GaAg₂S₃ (Cc) / GGA-PBEsol / θD from the mean sound velocity 208.8 K